the wurtzite InP (10-10) surface (P63mc) (slab thickness = 10.8 Å) was studied in r2SCAN+SOC (remark: doubtful: it includes the strain energy of another functional's geometry), where its surface energy equals 0.63 J/m2. Experimentally, InP (F-43m) has a surface energy of 0.86 J/m² ((110) face, fracture surface energy). Within PET-OMat-S+D3(BJ) (machine-learned potential), Ga3Al5Sb3As5 (Cm) is found to have a volume of 25.1 Å³/atom. V_Si⁰ (site 1 of 2) in SnSi3O8 (Immm) (relative to the pure elements, supercell of 48 atoms) was studied in r2SCAN+D3(BJ), where its formation energy equals 14.11 eV. V_B⁰ (next to 3 As and 1 Sb) in B2AsSb (R3m) (relative to the pure elements, supercell of 28 atoms) was studied in PBE, where its formation energy equals 1.42 eV.